Computed values

| Formula | Symmetry | Case | Functional | Result |
|---|---|---|---|---|
| Al6PNAs4 | Pmm2 | - | PET-OMat-S (machine-learned potential) | lowest optical phonon at the zone centre (negative if imaginary) 70.98 cm⁻¹ |
| half-Heusler YNiBi | F4̄3m | +3% biaxial strain in (001), no Poisson relaxation | PET-OMAD-S (machine-learned potential) | lowest optical phonon at the zone centre (negative if imaginary) 127.5 cm⁻¹ |
| In₄Al₃P₃As₄ | R3m | - | PET-OMat-S (machine-learned potential) | lowest optical phonon at the zone centre (negative if imaginary) 30.61 cm⁻¹ |
| Pb₂ZrSnO₆ | Fm3̄m | - | DFT-PBEsol | lowest optical phonon at the zone centre (negative if imaginary) -171.3 cm⁻¹; mean electronic relative permittivity 6.558; long-wavelength refractive index (mean over directions) 2.561; birefringence (extraordinary less ordinary index) 0.000 |
| NaGaSeTe | P-6m2 | - | PBE+D3(BJ) | lowest optical phonon at the zone centre (negative if imaginary) -33.74 cm⁻¹ |
| TiRuIr₂O₈ | Cmm2 | - | SevenNet-0 (machine-learned potential) | lowest optical phonon at the zone centre (negative if imaginary) 112.8 cm⁻¹ |
| CoNi3Ge2Si2 | Pm | - | PET-OMat-S (machine-learned potential) | lowest optical phonon at the zone centre (negative if imaginary) 123.7 cm⁻¹ |
| VNbCB | R3m | - | PET-OMAD-S (machine-learned potential) | lowest optical phonon at the zone centre (negative if imaginary) 191.0 cm⁻¹ |
| WMoO6 | Amm2 | +2% biaxial strain in the (001) plane, other dimensions held | CHGNet 0.3.0 (machine-learned potential) | lowest optical phonon at the zone centre (negative if imaginary) -185.5 cm⁻¹ |
| magnesium orthosilicate (Mg₂SiO₄) | P3̄m1 | uniaxial [0001] strain of +2% | DFT-r2SCAN | lowest optical phonon at the zone centre (negative if imaginary) 149.5 cm⁻¹ |
| In₃AsSb₂ | Imm2 | at p = 2 GPa | DFT-PBEsol | lowest optical phonon at the zone centre (negative if imaginary) 37.97 cm⁻¹ |
| YSc₄GaN₆ | P4mm | - | PET-OMat-S (machine-learned potential) | lowest optical phonon at the zone centre (negative if imaginary) -165.3 cm⁻¹ |